Relaxed structures from a DFT study of interstitial O near the interface of amorphous HfO2 on monolayer MoS2

They can include metastable forms and reference structures, such as a clean host or a free molecule. Learned potentials proposed many of the starting structures, and made any amorphous part.

A periodic cell (H8Hf46Mo16O97S32, charge -2), relaxed in r2SCAN+rVV10:
199
Lattice="12.6898 0 0 0 10.9897 0 0 0 19.6023" pbc="T T T"
S 1.16 1.03 1.538
S 4.327 1.034 1.527
S 7.512 1.046 1.525
S 2.736 3.783 1.541
S 5.913 3.792 1.508
S 9.117 3.798 1.525
S 12.283 3.793 1.525
S 4.31 6.545 1.539
S 7.514 6.54 1.533
S 1.168 6.556 1.531
S 10.69 6.56 1.523
S 2.744 9.283 1.533
S 12.28 9.284 1.514
S 10.689 1.035 1.559
S 5.918 9.277 1.551
S 9.094 9.307 1.575
Mo 2.749 0.121 3.098
Mo 5.919 0.128 3.088
Mo 9.083 0.142 3.114
Mo 12.274 0.104 3.109
Mo 1.165 2.87 3.104
Mo 4.338 2.872 3.083
Mo 7.509 2.885 3.067
Mo 10.696 2.896 3.092
Mo 2.744 5.62 3.093
Mo 5.922 5.62 3.071
Mo 9.097 5.63 3.082
Mo 12.279 5.632 3.079
Mo 1.159 8.377 3.091
Mo 4.331 8.373 3.106
Mo 7.497 8.363 3.106
Mo 10.702 8.387 3.099
S 4.337 1.043 4.647
S 7.487 1.067 4.648
S 5.928 3.793 4.623
S 9.092 3.804 4.635
S 12.279 3.821 4.638
S 1.169 6.538 4.649
S 4.345 6.527 4.636
S 7.506 6.527 4.636
S 10.683 6.539 4.635
S 9.091 9.27 4.641
S 1.162 1.031 4.654
S 10.684 1.066 4.654
S 2.765 3.793 4.65
S 2.748 9.282 4.661
S 5.918 9.289 4.665
S 12.282 9.276 4.656
H 8.993 10.142 6.66
H 11.313 7.427 6.968
H 9.009 3.405 7.104
O 2.501 1.995 7.182
O 12.026 10.688 7.283
O 9.235 10.795 7.329
O 12.137 2.586 7.353
H 6.339 5.475 7.442
O 12.192 7.506 7.362
Hf 10.816 1.185 7.495
O 1.66 4.764 7.595
O 6.694 6.37 7.586
O 3.701 6.684 7.578
O 5.401 3.925 7.764
O 4.384 9.818 7.817
O 8.954 2.865 7.913
O 1.981 9.778 7.969
Hf 3.671 4.796 8.223
Hf 3.154 0.51 8.306
O 5.219 1.139 8.279
Hf 1.133 2.849 8.329
O 11.111 4.983 8.336
O 7.591 9.054 8.449
Hf 0.05 9.28 8.417
Hf 0.172 5.839 8.522
Hf 6.644 2.644 8.671
Hf 3.348 8.236 8.665
Hf 6.021 10.273 8.885
O 1.384 7.501 9.019
O 7.566 0.735 9.241
O 1.155 1.134 9.325
O 9.15 6.468 9.344
Hf 7.231 7.135 9.267
O 10.535 0.767 9.405
O 10.752 8.901 9.36
Hf 9.153 10.127 9.378
O 3.087 3.236 9.506
Hf 9.637 4.419 9.572
O 7.504 4.463 9.571
O 5.334 8.133 9.607
O 0.801 4.281 9.989
O 3.701 5.641 10.081
O 3.27 0.109 10.292
O 12.207 6.587 10.348
O 0.548 9.681 10.35
O 6.021 2.607 10.55
O 11.215 3.248 10.486
O 3.101 8.247 10.813
O 8.485 8.613 10.787
O 5.92 10.632 10.826
Hf 10.234 7.384 10.853
O 8.667 2.716 10.95
O 6.584 6.314 11.102
Hf 1.247 0.498 11.217
Hf 0.987 7.865 11.153
O 8.993 0.014 11.305
Hf 10.433 1.636 11.29
Hf 2.803 4.093 11.324
O 10.269 5.374 11.328
Hf 7.218 1.158 11.429
Hf 4.652 6.914 11.383
Hf 6.889 4.26 11.568
Hf 12.223 4.737 11.597
O 1.503 5.693 11.919
Hf 4.135 10.231 11.891
O 2.009 2.261 12.035
O 11.7 8.302 12.011
O 12.117 0.767 12.197
O 4.878 4.514 12.181
O 5.312 8.63 12.425
O 2.188 10.288 12.518
Hf 8.331 9.389 12.724
O 9.37 7.482 12.88
O 4.676 0.707 13.024
O 6.984 2.579 13.029
O 8.274 4.796 13.042
O 12.582 3.541 13.077
O 1.429 7.992 13.065
O 7.282 0.034 13.198
O 9.94 1.89 13.267
O 3.794 6.679 13.265
O 2.748 4.18 13.597
O 9.993 9.907 13.605
O 12.179 6.225 13.779
Hf 11.193 8.101 13.894
Hf 1.404 2.656 14.056
Hf 1.761 6.194 14.055
Hf 11.21 0.505 14.204
O 6.096 6.074 14.191
O 7.268 8.418 14.245
Hf 8.698 3.202 14.318
Hf 5.185 7.92 14.333
Hf 6.016 1.093 14.414
Hf 4.625 4.666 14.391
Hf 8.155 6.46 14.381
Hf 1.664 9.504 14.429
O 1.742 0.621 14.637
O 12.275 9.714 14.58
O 3.681 9.264 14.754
O 4.832 2.688 15.028
O 10.073 6.768 15.217
O 12.491 1.897 15.269
O 10.406 3.702 15.43
O 0.839 4.751 15.386
O 1.365 7.625 15.412
O 7.995 4.716 15.535
O 3.389 5.832 15.542
O 7.591 2.034 15.579
Hf 11.568 5.371 15.65
O 5.871 10.571 15.69
O 10.103 0.915 15.76
O 2.298 2.746 16.025
O 9.3 9.247 16.231
O 5.406 8.073 16.329
O 7.836 7.097 16.39
O 5.368 4.664 16.549
O 1.769 9.805 16.591
Hf 1.31 0.826 16.666
Hf 7.174 9.175 16.729
Hf 3.976 9.677 16.802
Hf 11.334 2.379 16.962
Hf 4.268 2.576 17.007
O 11.837 7.045 16.956
O 3.375 0.701 17.227
O 12.054 0.308 17.288
Hf 1.344 4.106 17.293
Hf 7.235 5.285 17.316
Hf 9.848 7.605 17.347
O 11.946 4.331 17.391
Hf 3.89 6.044 17.48
Hf 1.091 7.894 17.535
Hf 10.108 10.672 17.509
Hf 7.734 1.866 17.572
O 3.268 7.996 17.701
O 8.019 10.848 17.766
O 5.789 1.764 17.926
O 1.802 5.981 17.948
O 0.617 2.338 17.95
O 9.817 1.766 18.147
O 3.35 4.037 18.057
O 9.269 5.748 18.064
O 5.545 9.832 18.164
O 7.693 3.69 18.311
H 5.706 10.762 18.404
O 5.74 6.289 18.499
O 7.896 8.215 18.465
O 10.512 9.032 18.522
H 9.721 5.061 18.562
H 6.034 7.154 18.825
O 0.782 8.786 19.123
H 8.053 8.834 19.19

A periodic cell (H8Hf46Mo16O97S32), relaxed in r2SCAN+rVV10:
199
Lattice="12.6898 0 0 0 10.9897 0 0 0 19.6023" pbc="T T T"
S 1.6 0.763 1.448
S 11.052 0.763 1.42
S 0.001 3.518 1.438
S 9.464 3.524 1.44
S 11.074 6.239 1.421
S 4.723 0.763 1.528
S 7.854 0.763 1.474
S 3.17 3.507 1.529
S 6.274 3.523 1.517
S 1.608 6.237 1.502
S 7.855 6.263 1.508
S 0.081 8.941 1.463
S 3.193 8.992 1.527
S 9.431 8.992 1.502
S 4.706 6.253 1.59
S 6.287 8.985 1.561
Mo 1.56 2.582 3.032
Mo 7.894 2.603 3.022
Mo 11.074 2.609 2.972
Mo 9.486 5.346 3.007
Mo 12.667 5.342 3.006
Mo 11.072 8.07 2.964
Mo 9.472 10.842 3.009
Mo 12.67 10.848 2.955
Mo 4.728 2.586 3.099
Mo 3.136 5.322 3.109
Mo 6.312 5.332 3.099
Mo 1.605 8.061 3.058
Mo 4.727 8.083 3.135
Mo 7.889 8.08 3.091
Mo 3.137 10.828 3.071
Mo 6.302 10.831 3.08
S 11.064 0.792 4.524
S 12.65 3.516 4.545
S 11.076 6.261 4.545
S 12.653 9.017 4.504
S 1.509 0.747 4.578
S 4.714 0.749 4.649
S 7.908 0.782 4.582
S 3.12 3.485 4.644
S 6.342 3.489 4.639
S 9.507 3.513 4.555
S 1.524 6.243 4.628
S 7.935 6.239 4.626
S 9.523 9.007 4.575
S 4.729 6.231 4.678
S 3.128 9.009 4.662
S 6.328 9.009 4.675
H 8.904 10.137 6.672
H 11.192 7.508 7.016
H 8.881 3.487 7.105
O 2.354 2.037 7.164
O 12.005 2.644 7.325
O 11.956 10.71 7.251
O 9.154 10.823 7.299
H 6.24 5.591 7.387
O 12.094 7.574 7.356
Hf 10.744 1.191 7.48
O 6.607 6.48 7.534
O 3.578 6.772 7.543
O 1.546 4.834 7.587
O 5.283 4.018 7.733
O 4.276 9.898 7.827
O 8.795 2.962 7.918
O 1.88 9.849 7.987
Hf 3.559 4.89 8.211
Hf 3.042 0.587 8.314
O 5.103 1.224 8.276
Hf 1.004 2.919 8.3
O 11.016 5.056 8.351
Hf 12.646 9.335 8.444
Hf 0.068 5.921 8.529
O 7.48 9.127 8.459
Hf 6.522 2.74 8.652
Hf 3.244 8.306 8.67
Hf 5.914 10.357 8.887
O 1.275 7.582 9.045
O 7.455 0.814 9.229
O 1.012 1.225 9.331
O 9.043 6.555 9.339
Hf 7.114 7.193 9.254
O 10.439 0.832 9.388
O 10.642 8.974 9.367
Hf 9.038 10.197 9.383
O 2.974 3.319 9.488
Hf 9.51 4.502 9.564
O 7.371 4.582 9.565
O 5.218 8.201 9.613
O 0.713 4.361 10.006
O 3.575 5.742 10.07
O 3.131 0.213 10.306
O 12.095 6.672 10.358
O 0.435 9.76 10.377
O 5.907 2.702 10.538
O 11.104 3.327 10.476
O 2.984 8.344 10.837
O 8.375 8.701 10.801
O 5.79 10.728 10.827
O 8.552 2.813 10.935
Hf 10.116 7.468 10.858
O 6.469 6.409 11.113
Hf 1.124 0.587 11.217
Hf 0.88 7.945 11.192
O 8.872 0.106 11.302
Hf 10.309 1.72 11.278
Hf 2.654 4.179 11.288
O 10.146 5.455 11.332
Hf 7.099 1.252 11.418
Hf 4.537 6.998 11.395
Hf 6.762 4.356 11.56
Hf 12.094 4.814 11.574
O 1.37 5.806 11.937
Hf 4.006 10.316 11.883
O 1.88 2.36 12.046
O 11.582 8.377 12.03
O 11.996 0.868 12.207
O 4.752 4.623 12.185
O 5.174 8.723 12.455
O 2.058 10.377 12.545
Hf 8.197 9.484 12.734
O 9.236 7.578 12.905
O 6.853 2.667 13.025
O 8.135 4.894 13.047
O 4.521 0.771 13.059
O 12.459 3.668 13.098
O 1.295 8.09 13.135
O 7.145 0.13 13.196
O 9.817 1.99 13.259
O 3.661 6.778 13.277
O 2.608 4.298 13.603
O 9.868 10.017 13.6
O 12.073 6.362 13.851
Hf 11.048 8.208 13.904
Hf 1.277 2.765 14.056
Hf 1.631 6.27 14.058
Hf 11.089 0.608 14.191
O 5.96 6.186 14.208
Hf 8.56 3.292 14.305
O 7.124 8.525 14.281
Hf 5.876 1.176 14.416
Hf 4.497 4.769 14.374
Hf 8.015 6.556 14.387
Hf 5.032 8.02 14.362
Hf 1.532 9.638 14.447
O 12.144 9.806 14.62
O 1.625 0.719 14.665
O 3.509 9.341 14.844
O 4.707 2.796 15.032
O 9.945 6.872 15.249
O 12.375 2.001 15.283
O 10.278 3.792 15.431
O 0.709 4.858 15.403
O 7.87 4.81 15.535
O 3.266 5.958 15.543
O 1.248 7.719 15.522
O 7.461 2.123 15.576
Hf 11.422 5.456 15.655
O 5.72 10.646 15.708
O 9.991 1.019 15.758
O 2.178 2.871 16.04
O 9.152 9.35 16.215
O 7.695 7.193 16.404
O 5.225 8.139 16.384
O 5.237 4.769 16.561
Hf 1.181 0.966 16.685
Hf 7.036 9.262 16.722
O 1.575 9.92 16.71
Hf 3.848 9.808 16.857
Hf 11.202 2.487 16.971
Hf 4.147 2.735 17.011
O 11.737 7.163 16.987
O 3.252 0.82 17.233
O 11.934 0.431 17.32
Hf 1.215 4.232 17.297
Hf 7.121 5.371 17.317
Hf 9.711 7.713 17.328
O 11.812 4.444 17.407
Hf 0.92 8 17.442
Hf 3.781 6.21 17.459
Hf 9.974 10.785 17.477
Hf 7.6 1.963 17.565
O 3.064 8.157 17.805
O 7.883 10.94 17.755
O 5.654 1.898 17.929
O 1.628 6.167 17.887
O 0.499 2.464 17.962
O 9.179 5.843 18.033
O 3.208 4.23 18.057
O 9.687 1.851 18.15
O 5.431 9.899 18.21
O 7.605 3.785 18.315
H 9.647 5.147 18.505
O 5.636 6.408 18.489
O 7.832 8.32 18.465
O 10.477 9.142 18.456
H 5.615 10.818 18.472
H 5.939 7.272 18.811
H 7.974 8.958 19.174
O 0.348 8.802 19.576

A periodic cell (H8Hf46Mo16O97S32, charge -2), relaxed in r2SCAN+rVV10:
199
Lattice="12.6898 0 0 0 10.9897 0 0 0 19.6023" pbc="T T T"
S 12.677 9.244 1.167
S 10.981 6.594 1.441
S 1.443 1.12 1.542
S 7.775 1.146 1.501
S 10.999 1.108 1.514
S 6.18 3.885 1.543
S 9.395 3.861 1.489
S 12.592 3.855 1.509
S 1.516 6.578 1.529
S 7.776 6.61 1.514
S 3.077 9.399 1.512
S 6.204 9.377 1.548
S 9.367 9.411 1.486
S 4.612 1.146 1.551
S 3.05 3.864 1.583
S 4.601 6.63 1.582
Mo 11.061 8.49 2.922
Mo 9.379 5.701 3.034
Mo 12.572 5.703 3.035
Mo 1.43 8.47 2.992
Mo 3.032 0.222 3.098
Mo 6.209 0.223 3.09
Mo 9.379 0.236 3.054
Mo 12.547 0.188 3.117
Mo 1.457 2.958 3.119
Mo 4.631 2.959 3.132
Mo 7.801 2.972 3.059
Mo 10.983 2.973 3.064
Mo 3.053 5.697 3.134
Mo 6.215 5.714 3.1
Mo 7.802 8.446 3.063
Mo 4.63 8.463 3.107
S 10.977 6.675 4.521
S 9.452 9.341 4.541
S 1.426 1.106 4.647
S 7.801 1.146 4.622
S 10.949 1.142 4.625
S 9.395 3.895 4.612
S 12.549 3.912 4.623
S 7.833 6.629 4.621
S 1.429 6.657 4.612
S 12.566 9.333 4.571
S 3.004 9.362 4.624
S 4.623 1.113 4.67
S 3.045 3.876 4.7
S 6.245 3.881 4.653
S 4.645 6.637 4.671
S 6.238 9.375 4.651
H 8.996 10.107 6.623
H 11.386 7.423 6.788
H 8.925 3.397 7.093
O 2.445 2.006 7.222
O 12.173 7.496 7.346
O 11.953 10.666 7.279
O 9.162 10.767 7.309
O 12.057 2.58 7.368
H 6.263 5.467 7.394
Hf 10.748 1.167 7.463
O 1.569 4.75 7.613
O 6.62 6.355 7.563
O 3.618 6.659 7.573
O 5.317 3.901 7.759
O 4.303 9.794 7.835
O 8.861 2.864 7.906
O 1.906 9.757 7.983
Hf 3.585 4.771 8.207
Hf 3.076 0.492 8.315
O 5.136 1.116 8.291
Hf 1.049 2.836 8.343
O 11.038 4.97 8.352
Hf 12.666 9.265 8.414
Hf 0.091 5.836 8.521
O 7.508 9.026 8.456
Hf 6.561 2.628 8.658
Hf 3.268 8.206 8.671
Hf 5.944 10.251 8.885
O 1.308 7.483 9.054
O 7.484 0.711 9.236
O 1.06 1.115 9.332
O 9.065 6.449 9.342
Hf 7.143 7.103 9.254
O 10.444 0.759 9.385
O 10.673 8.881 9.361
Hf 9.075 10.109 9.362
O 3.012 3.224 9.521
Hf 9.549 4.402 9.565
O 7.413 4.453 9.568
O 5.248 8.1 9.616
O 0.735 4.258 10.021
O 3.605 5.634 10.077
O 3.172 0.104 10.305
O 12.122 6.573 10.355
O 0.459 9.663 10.361
O 5.94 2.586 10.543
O 11.13 3.234 10.488
Hf 10.145 7.37 10.846
O 3.018 8.241 10.833
O 8.403 8.597 10.789
O 5.826 10.614 10.829
O 8.58 2.7 10.945
O 6.5 6.294 11.106
Hf 1.159 0.476 11.219
Hf 0.902 7.852 11.172
Hf 10.342 1.616 11.274
Hf 2.689 4.083 11.31
O 10.176 5.359 11.33
O 8.905 10.984 11.299
Hf 7.134 1.137 11.422
Hf 4.567 6.887 11.386
Hf 6.796 4.239 11.56
Hf 12.126 4.725 11.596
O 1.403 5.695 11.937
Hf 4.036 10.199 11.884
O 1.913 2.242 12.048
O 11.608 8.279 12.023
O 12.026 0.752 12.197
O 4.787 4.503 12.184
O 5.21 8.609 12.446
O 2.088 10.258 12.536
Hf 8.229 9.365 12.722
O 9.267 7.461 12.887
O 6.881 2.549 13.029
O 8.172 4.77 13.04
O 4.559 0.651 13.059
O 12.485 3.534 13.087
O 1.321 7.975 13.108
O 7.184 0.013 13.197
O 9.841 1.865 13.258
O 3.69 6.665 13.265
O 2.646 4.17 13.601
O 9.898 9.888 13.593
O 12.085 6.213 13.795
Hf 11.081 8.079 13.898
Hf 1.304 2.64 14.055
Hf 1.666 6.167 14.06
Hf 11.116 0.483 14.186
O 5.988 6.059 14.194
Hf 8.586 3.166 14.313
O 7.157 8.393 14.253
Hf 5.915 1.051 14.421
Hf 4.529 4.641 14.379
Hf 8.045 6.433 14.375
Hf 5.069 7.898 14.352
Hf 1.555 9.491 14.45
O 12.168 9.683 14.604
O 1.64 0.586 14.657
O 3.547 9.222 14.818
O 4.734 2.663 15.025
O 9.966 6.732 15.22
O 12.395 1.876 15.271
O 10.298 3.663 15.422
O 0.742 4.724 15.38
O 7.886 4.685 15.523
O 3.301 5.832 15.532
O 1.267 7.594 15.476
O 7.493 1.997 15.589
Hf 11.458 5.326 15.631
O 10.016 0.881 15.748
O 5.76 10.517 15.693
O 2.199 2.729 16.027
O 9.176 9.217 16.205
O 7.724 7.067 16.389
O 5.268 8.019 16.364
O 5.263 4.638 16.543
Hf 1.202 0.821 16.677
Hf 7.066 9.133 16.734
O 1.611 9.778 16.686
Hf 3.867 9.659 16.843
O 11.758 7.015 16.926
Hf 11.226 2.354 16.965
Hf 4.168 2.58 17.003
O 3.273 0.678 17.218
O 11.955 0.294 17.302
Hf 1.238 4.087 17.288
Hf 7.144 5.249 17.312
Hf 9.746 7.575 17.319
O 11.842 4.308 17.378
Hf 3.797 6.052 17.463
Hf 0.947 7.854 17.503
Hf 9.995 10.648 17.477
Hf 7.625 1.835 17.588
O 3.109 7.999 17.768
O 7.91 10.81 17.756
O 5.676 1.754 17.916
O 0.515 2.324 17.949
O 1.674 5.996 17.879
O 3.238 4.062 18.038
O 9.19 5.713 18.028
O 9.709 1.728 18.131
O 5.45 9.77 18.183
O 7.615 3.662 18.306
O 10.501 9.002 18.428
O 5.651 6.249 18.483
O 7.86 8.197 18.461
H 5.625 10.679 18.479
H 9.614 5.051 18.585
H 5.931 7.091 18.871
H 8.013 8.806 19.195
O 0.409 8.421 19.348

A periodic cell (H8Hf46Mo16O97S32, charge -1, net moment 1 μB), relaxed in r2SCAN+rVV10:
199
Lattice="12.6898 0 0 0 10.9897 0 0 0 19.6023" pbc="T T T"
S 12.681 8.994 1.324
S 10.956 0.816 1.442
S 12.585 3.575 1.45
S 10.967 6.304 1.435
S 1.492 0.827 1.457
S 4.628 0.826 1.524
S 7.768 0.825 1.486
S 3.064 3.567 1.529
S 6.183 3.579 1.517
S 9.376 3.575 1.456
S 1.496 6.295 1.498
S 7.767 6.318 1.513
S 3.091 9.063 1.517
S 9.344 9.064 1.512
S 4.604 6.317 1.572
S 6.2 9.05 1.556
Mo 1.458 2.655 3.043
Mo 7.799 2.661 3.033
Mo 10.983 2.673 2.996
Mo 9.377 5.396 3.024
Mo 12.563 5.403 3.01
Mo 1.462 8.148 3.025
Mo 11.025 8.167 2.972
Mo 12.57 10.847 2.965
Mo 9.376 10.902 3.029
Mo 4.629 2.648 3.095
Mo 3.038 5.39 3.097
Mo 6.211 5.394 3.091
Mo 4.629 8.145 3.119
Mo 7.788 8.133 3.092
Mo 3.04 10.895 3.065
Mo 6.207 10.895 3.081
S 10.987 0.836 4.54
S 10.976 6.342 4.542
S 1.405 0.797 4.569
S 4.613 0.812 4.645
S 7.807 0.839 4.598
S 3.026 3.558 4.642
S 6.238 3.554 4.634
S 9.408 3.569 4.576
S 12.555 3.588 4.56
S 1.424 6.324 4.607
S 7.826 6.297 4.626
S 3.016 9.068 4.636
S 9.436 9.052 4.575
S 12.572 9.068 4.55
S 4.628 6.299 4.663
S 6.224 9.069 4.668
H 8.952 10.123 6.647
H 11.274 7.482 6.933
H 8.893 3.462 7.093
O 2.389 2.024 7.175
O 12.033 2.627 7.346
O 11.985 10.7 7.261
O 9.176 10.799 7.297
H 6.259 5.566 7.39
O 12.138 7.552 7.358
Hf 10.767 1.177 7.451
O 1.573 4.813 7.598
O 6.616 6.455 7.555
O 3.606 6.75 7.561
O 5.311 3.995 7.747
O 4.304 9.876 7.831
O 8.811 2.952 7.917
O 1.909 9.829 7.994
Hf 3.586 4.867 8.214
Hf 3.072 0.566 8.312
O 5.132 1.203 8.281
Hf 1.035 2.898 8.309
O 11.045 5.034 8.355
Hf 12.673 9.316 8.438
Hf 0.096 5.901 8.527
O 7.505 9.105 8.462
Hf 6.553 2.72 8.655
Hf 3.272 8.288 8.677
Hf 5.943 10.336 8.888
O 1.305 7.558 9.05
O 7.484 0.792 9.229
O 1.051 1.202 9.338
O 9.071 6.532 9.339
Hf 7.141 7.176 9.261
O 10.454 0.822 9.371
O 10.673 8.956 9.366
Hf 9.069 10.179 9.371
O 3.005 3.298 9.496
Hf 9.54 4.479 9.563
O 7.4 4.561 9.574
O 5.245 8.181 9.621
O 0.744 4.337 10.018
O 3.605 5.716 10.078
O 3.167 0.185 10.306
O 12.122 6.649 10.358
O 0.465 9.738 10.374
O 5.94 2.678 10.543
O 11.135 3.31 10.481
O 3.013 8.32 10.841
O 8.406 8.679 10.797
O 5.826 10.704 10.829
O 8.585 2.787 10.93
Hf 10.145 7.447 10.854
O 6.5 6.39 11.12
Hf 1.158 0.561 11.22
Hf 0.907 7.923 11.188
O 8.906 0.081 11.297
Hf 10.344 1.694 11.267
Hf 2.677 4.159 11.292
O 10.174 5.434 11.332
Hf 7.134 1.229 11.417
Hf 4.566 6.974 11.397
Hf 6.793 4.334 11.565
Hf 12.122 4.798 11.583
O 1.399 5.787 11.94
Hf 4.04 10.293 11.887
O 1.916 2.331 12.049
O 11.611 8.357 12.026
O 12.027 0.841 12.199
O 4.787 4.602 12.189
O 5.209 8.701 12.452
O 2.094 10.353 12.546
Hf 8.232 9.46 12.728
O 9.271 7.555 12.9
O 6.89 2.644 13.025
O 8.171 4.87 13.046
O 4.56 0.75 13.057
O 12.494 3.637 13.093
O 1.32 8.07 13.129
O 7.184 0.108 13.195
O 9.849 1.967 13.252
O 3.692 6.759 13.28
O 2.641 4.274 13.602
O 9.9 9.99 13.599
O 12.097 6.329 13.837
Hf 11.085 8.184 13.902
Hf 1.312 2.739 14.056
Hf 1.663 6.256 14.066
Hf 11.118 0.587 14.189
O 5.994 6.163 14.206
Hf 8.597 3.27 14.307
O 7.162 8.499 14.269
Hf 5.915 1.155 14.416
Hf 4.529 4.748 14.377
Hf 8.051 6.535 14.386
Hf 5.072 8 14.359
Hf 1.564 9.605 14.453
O 12.176 9.787 14.612
O 1.658 0.694 14.664
O 3.549 9.322 14.832
O 4.741 2.772 15.028
O 9.979 6.853 15.244
O 12.406 1.975 15.277
O 10.313 3.772 15.426
O 0.74 4.835 15.4
O 7.901 4.787 15.532
O 3.298 5.931 15.544
O 1.277 7.7 15.51
O 7.498 2.102 15.579
Hf 11.457 5.439 15.658
O 5.761 10.625 15.701
O 10.023 0.992 15.756
O 2.209 2.845 16.035
O 9.19 9.328 16.221
O 7.732 7.173 16.397
O 5.27 8.125 16.376
O 5.271 4.746 16.555
Hf 1.213 0.937 16.683
Hf 7.073 9.242 16.732
O 1.617 9.893 16.697
Hf 3.882 9.78 16.85
Hf 11.236 2.464 16.967
Hf 4.179 2.704 17.007
O 11.771 7.14 16.981
O 3.285 0.794 17.226
O 11.965 0.406 17.316
Hf 1.248 4.205 17.296
Hf 7.155 5.353 17.317
Hf 9.748 7.691 17.335
O 11.847 4.418 17.402
Hf 3.811 6.174 17.465
Hf 0.96 7.978 17.476
Hf 10.008 10.762 17.489
Hf 7.632 1.942 17.571
O 3.11 8.123 17.784
O 7.917 10.919 17.757
O 5.685 1.867 17.921
O 1.669 6.131 17.885
O 0.53 2.437 17.955
O 9.214 5.81 18.015
O 9.717 1.839 18.138
O 3.243 4.193 18.051
O 5.464 9.881 18.199
O 7.623 3.764 18.313
H 9.664 5.139 18.538
O 5.667 6.379 18.483
O 7.86 8.289 18.464
O 10.501 9.119 18.466
H 5.642 10.796 18.477
H 5.964 7.232 18.837
H 8.009 8.898 19.197
O 0.466 8.744 19.437
